First-principles data

According to finite-field PBEsol, those unreacted O-H bonds that were held in place (5 per cell) around the step Hf-O-H* + Ti(OMe)4 → Hf-O-Ti(OMe)3* + MeOH (earlier: HfCl4 binds at O-H and loses Cl as HCl, then H2O replaces the grafted group's Cl with OH, releasing HCl (three times)) on α-cristobalite SiO2(101) with 4.9 single silanols per nm² (1.6 nm² cell) (remark: not checked against measurements; the product may have lower forms; each bond is taken as a local mode) has a total IR int. of their str. modes (after step, out-of-plane E-field) of 519 km/mol.